Computed values

crystal, space group, system, theory, remark, result
hcp Ru, P63/mmc, Li on Ru's site, r²SCAN, the same calculation in PBEsol missed its lab check, "relaxation volume ΔV_rel -1.2 Å³; slope of the defect formation energy versus biaxial strain in the (001) plane (tensile positive) 61 meV/%; dE_f/dε (uniaxial stress ∥ [100], tensile ε > 0) 22 meV/%"
Mo, Im-3m, "Pt on Mo's site next to a vacancy of Mo, in the lowest form on its migration path", r²SCAN, a rival form or path lies close; the same calculation in PBEsol missed its lab check, relaxation volume ΔV_rel -6.7 Å³
CoSi2, No. 225, point defect Ni_Si, r²SCAN, -, "relaxation volume V_rel calculated with a supercell of 192 lattice sites -0.3 Å³; nearest defect atom–Co distance 2.29 Å; Q_Bader(Ni), defect atom 0.02 e"
alpha-quartz SiO2, P3221, "interstitial B, in its lowest form at each charge", DD-r²SCAN, not checked against measurements, "ΔV_rel (q = -1, EF = EV) 29.6 Å³; V_rel (q = -1, EF = CBM) 9.0 Å³; formation energy shift per percent of tensile biaxial (001) strain, q = -1, at EF = EV -147 meV/%; strain derivative of the defect formation energy for uniaxial stress along [100] (tensile strain positive), charge state -1, EF at the VBM, minimum over defect orientations -103 meV/%; max. dE_f/dε over orientations (uniaxial stress ∥ [100], tensile ε > 0, q = -1, EF = E_VBM) -42 meV/%"